[ωB97M-V//ωB97X-D3(BJ)] the gas-phase protolysis SiH3N(CH3)2 + CH3SH → SiH2(N(CH3)2)(SCH3) + H2: enthalpy of reaction at 298 K = -56.9 kJ/mol, Gibbs free energy change for the reaction at 100 °C and 1 bar = -39.9 kJ/mol, Gibbs free energy change for the reaction at 200 °C and 1 bar = -35.0 kJ/mol, Gibbs free energy change for the reaction at 300 °C and 1 bar = -30.3 kJ/mol, Gibbs free energy change for the reaction at 400 °C and 1 bar = -25.7 kJ/mol
[LC-ωPBE] a Ge dangling bond (backed by two Ge and one O) near the interface of GeO2 on Ge(001), 0.9 Å into the Ge from interface 1, total charge 0, reaction: Ge• + HF → Ge-F + H (remark: one path at one site in one model; a route with other bond changes is lower; the path isn't fully converged; more than one step, with one saddle converged; not checked against measurements): ΔETS vs. DB⁰ + HF(g) = 1.59 eV
[PBEsol ΔSCF on r2SCAN+rVV10 geometries] hydroxylated monoclinic HfO2(001), with 7.6 bridging OH per nm², N atom (bonded to 2 C and Hf; one of 2 alike) of intact adsorbed Hf(NMe2)4, coverage 0.95 per nm² (remark: not checked against measurements; at best metastable, as a reacted form is lower): N 1s XPS peak shift in binding energy, with N bonded to 2 C and one Hf in vapor-phase Hf(NMe2)4 set to zero = -0.30 eV
[rev-vdW-DF2] SiF3I surface species on a Mo5Si3(110) slab with silicon termination: minimum adsorbate–surface I–Mo distance = 2.87 Å, largest F-Si bond length inside the adsorbate = 1.59 Å, intra-adsorbate Si–I bond length = 2.54 Å
[optB88-vdW//rev-vdW-DF2] the reaction Pt(acac)2(g) + 4 chd(g) → Pt(s) + 2 Hacac(g) + 4 C6H6(g) + 3 H2(g), Hacac: acetylacetone (enol), acac: acetylacetonate, chd: 1,3-cyclohexadiene (remark: this method missed its lab check, putting depositions too far uphill): ΔE_elec of reaction = -2.36 eV, reaction Gibbs energy at 200 °C with all gaseous species at partial pressures of 1 bar = -5.47 eV, reaction Gibbs energy at 300 °C with all gaseous species at partial pressures of 1 bar = -5.97 eV, reaction Gibbs energy at 400 °C with all gaseous species at partial pressures of 1 bar = -6.49 eV
[PW6B95-D3(BJ)//ωB97X-D3(BJ)] gas-phase silylation NiCp(NO) + SiH4 → Ni(SiH3)(NO) + CpH (remark: not checked against measurements; spin-contaminated): enthalpy of reaction at 298 K = 191.2 kJ/mol
[PBEsol on HSE06 geometries] Si3N4/Al0.25Ga0.75N (polar faces), N dangling bond (backed by two Si and one Al) with Se in place of the N (charge 0; 1.4 Å into the amorphous Si3N4 from the interface at the metal face (0001) of Al0.25Ga0.75N; nearest its centre are Se at 0.0 Å, Si at 2.3 Å and Si at 2.3 Å) in a stack (remark: atoms' shifts narrowly missed their lab check; one small model of the interface): initial-state ΔBE(Si 2p) due to the defect (avg. of 2 atoms, 2.3 Å from defect center) = -0.11 eV, defect-induced initial-state Al 2p CLS of a single atom at 2.4 Å from the centre of the defect = -0.24 eV, initial-state ΔBE(N 1s) due to the defect (avg. of 2 atoms, 2.9 Å from defect center) = -0.14 eV, defect-induced initial-state N 1s CLS of a single atom at 3.0 Å from the centre of the defect = 0.07 eV, defect-induced N 1s core-level binding energy shift (initial-state approximation, single atom at 3.1 Å from the defect centre, lower-valued of 2 groups there) = -0.06 eV, defect-induced N 1s core-level binding energy shift (initial-state approximation, single atom at 3.1 Å from the defect centre, higher-valued of 2 groups there) = 0.09 eV
[HSE06 hybrid DFT] Si2CN4 in Aea2, no. 41, potassium atom occupying a silicon lattice site, with the pure elements as reservoirs (remark: not checked against measurements): formation energy with the Fermi level at midgap = 6.53 eV, preferred defect charge q with the electron chemical potential at mid-gap = -3 e, charge-state +3 formation energy (EF at the VB maximum) = 4.39 eV, charge-state +1 formation energy (EF at the VB maximum) = 6.98 eV, charge-state -1 formation energy (EF at the VB maximum) = 10.51 eV, charge-state -2 formation energy (EF at the VB maximum) = 12.47 eV
[r2SCAN meta-GGA] ZrSi2 in Cmcm, dissolved Hf, rich limits set by the pure elements or spontaneous vacancies, ignoring other compounds (remark: this method missed its lab check): equilibrium activation energy for diffusion by the Zr vacancy mechanism, relative to its most stable site (Zr-rich limit) = 8.41 eV, activation energy for Zr-vacancy-mediated diffusion at equilibrium under Si-rich conditions, referenced to the most stable site = 6.83 eV
[rev-vdW-DF2//r2SCAN+rVV10] Ge(111) with a single hydrogen atom chemisorbed on each first-layer germanium atom, etch step (*Ge)GeH3 + HF(g) → *GeH + GeH3F(g) (HF breaking the last Ge-Ge back bond), 1.25 nm² cell (remark: r2SCAN+rVV10 missed its lab check on barriers): activation energy from the adsorbed state = 1.64 eV, ΔE‡ measured from the separated reactants = 1.47 eV, Ea,rev (from adsorbed products) = 1.49 eV
[r2SCAN meta-GGA] magnesium interstitial in amorphous TaN, relaxed from the largest voids, mean over sites (remark: this method missed its lab check; a learned potential made the glass; some hops end in hardly any well; single hops understate the barrier to diffusion): energy barrier of the most facile single hop = 1.81 eV
[r2SCAN with semicore states] indium zinc oxide (amorphous, 1 In per 2 Zn), Zn atom (bonded to 4 O at 1.96 to 2.04 Å) (the lower in coupling of 2 such), defect-free, quenched sample 4 (remark: such values missed their lab check; a learned potential made the glass): zinc-67 quadrupolar coupling C_Q = 15.1 MHz
[rev-vdW-DF2] α-cristobalite SiO2(101) with a single-silanol density of 4.9 nm⁻², band of the antisymmetric Al-C stretch of CH3 bonded to two Al (mixed with the symmetric Al-C stretch of CH3 bonded to Al; one mode per cell) at the reacting site after the step O-SiMe3* + Al2Me6 → O-Al2Me5* + SiMe4 (earlier: SiMe3(NMe2) binds at O-H and loses NMe2 as HNMe2), 1.6 nm² cell (remark: not checked against measurements; the product may have lower forms): IR intensity per cell from the dynamic dipole normal to the surface = 2.1 km/mol
[r2SCAN meta-GGA] amorphous In-Ga-Zn oxide (In:Ga:Zn = 3:1:2), O atom (bonded to 1 In, 1 Ga and 2 Zn; 3.33 Å from the defect) at an O vacancy (charge 0; the missing O was bonded to 1 In and 2 Zn; nearest metals Zn at 1.7 Å, Zn at 1.8 Å, In at 1.8 Å, In at 3.2 Å and Ga at 3.5 Å) (remark: not checked against measurements; a learned potential made the glass; with the core hole its sign may differ): O 1s XPS binding energy shift (initial-state approximation) referenced to the mean of all O sites in the defect-free film = 0.48 eV, O 1s binding energy shift in the initial-state approximation, relative to the same atom without the defect = 0.05 eV
[HISS] arsenic dangling bond with two Ga and one In back-bond neighbors near the interface between Al2O3 and In0.5Ga0.5As(110), 1.1 Å into the In0.5Ga0.5As from interface 2, the lower (110) face of In0.5Ga0.5As against Al2O3, total charge 0, reaction: As-H → bare As + H on a nearby anion (remark: one path at one site in one model; an end point may not be fully relaxed; the climb out of an intermediate well exceeds this barrier; more than one step, with one saddle converged; not checked against measurements): reverse barrier = 0.94 eV
[RPBE on r2SCAN geometries] TaN in P-6m2, no. 187, interstitial zinc (Zn(i)) diffusion (remark: not checked against measurements): migration barrier within the (001) plane = 2.47 eV, upper bound on the 3D migration barrier = 4.14 eV, dissolution energy of Zn at the rate-limiting saddle point (reference: bulk zinc) = 11.99 eV